Calculated properties

reaction HCl* → Cl* + H* on Si-terminated CoSi2(111) precovered with 8.1 Cl per nm², in-plane cell area 1.12 nm² / optB88-vdW//rev-vdW-DF2 (remark: the same calculation in rev-vdW-DF2 missed its lab check on clean surfaces' barriers; the surface itself rearranges; the barrier may be too high, as the path starts above the reactants' lowest state) / forward activation barrier from the adsorbed reactant: 1.89 eV / transition-state energy relative to the separately adsorbed products: 1.28 eV
CHCCHC* → CCHCC* + H* on Ir(211) / r²SCAN+rVV10//rev-vdW-DF2 (remark: the same calculation in rev-vdW-DF2 missed its lab check) / forward activation barrier from the adsorbed reactant: 1.06 eV